PdAuSb2 (P-3m1) by mBEEF -> energy of formation -0.40 eV per atom